Simulation summary

When CHOH adsorbed on Mo(110) with a precoverage of 7.1 CO nm⁻² (cell cross-section 1.12 nm^2) is calculated with optB88-vdW//rev-vdW-DF2 (remark: the same calculation in rev-vdW-DF2 missed its lab check on clean surfaces; an adsorbed state may be short-lived), the change in adsorption energy from the clean surface (positive if weaker) is 0.11 eV.

We ran optB88-vdW//rev-vdW-DF2 on RhH(CO)4 on O/Rh(111) at an O precoverage of 7.9 atoms/nm² (cell cross-section 1.01 nm^2) (remark: the same calculation in rev-vdW-DF2 missed its lab check on clean surfaces; a ligand is bound by another atom than usual; the layer rearranges into a higher form than its reference, and a lower one may exist; an adsorbed state may be short-lived; it may split as it lands; a bond is so stretched that an adsorbate may be little more than its pieces; the search may have missed a lower arrangement of the layer; it binds differently on the clean surface) and found that its change in adsorption energy from the clean surface (positive if weaker) is 2.05 eV.

We ran RPBE//rev-vdW-DF2 on CH3CH(CH3)OH adsorbed on Ru(0001) precovered with 3.1 Me-amd per nm² (1.59 nm² cell, Me-amd: N,N'-dimethylacetamidinate) (remark: the same calculation in rev-vdW-DF2 missed its lab check on clean surfaces; the clean surface's cell may differ in width; it binds differently on the clean surface) and found that its change in adsorption energy from the clean surface (positive if weaker) is 0.24 eV.

We ran RPBE//rev-vdW-DF2 on Ti(N(CH3)2)2Cl2 adsorbed on Si-terminated C54-TiSi2(111) precovered with 3.7 N(CH3)2 per nm² (cell cross-section 1.36 nm^2) (remark: the same calculation in rev-vdW-DF2 missed its lab check on clean surfaces; it binds differently on the clean surface) and found that its change in adsorption energy from the clean surface (positive if weaker) is 0.04 eV.

We ran optB88-vdW//rev-vdW-DF2 on Si2H6 adsorbed on Si-terminated TaSi2(10-12) precovered with 7.9 CH3O per nm² (1.53 nm² cell) (remark: the same calculation in rev-vdW-DF2 missed its lab check on clean surfaces; the surface itself rearranges; the layer rearranges into a lower form than its reference; an adsorbed state may be short-lived; it may split as it lands; an adsorbate has partly split; the layer has a lower arrangement that the search missed; the search may have missed a lower arrangement of the layer; may include a further rebuilding of the surface; it binds differently on the clean surface) and found that its change in adsorption energy from the clean surface (positive if weaker) is 0.75 eV.